- ScAu2Al (Fm-3m), (110) surface, 6.9 Å film: PBEsol electron work function 4.1 eV
- ZrGaSe (P4/nmm), (100) surface, 9.1 Å film: r²SCAN electron work function 4.2 eV
- MnFePtNi3 (P4mm), (110) surface, 5.6 Å film: HSEsol electron work function 4.5 eV
- Y3MnAl3Ge2 (P-62m), (10-10) surface, 11.9 Å film: MS0 (remark: not the ground state) electron work function 2.9 eV
- ScHfZn2(110) slab (No. 123), 9.2 Å thick: PBEsol electron work function 4.0 eV
- Y2CuAl3(11-20) slab (No. 156), 4.4 Å thick: HSE06 electron work function 3.5 eV
- CrGa2S4 (P-3m1), sheet, 1 layer: r2SCAN+rVV10 (remark: doubtful) electron work function 3.7 eV
- TaRuAu(110) slab (No. 107), 4.7 Å thick: LAK electron work function 4.7 eV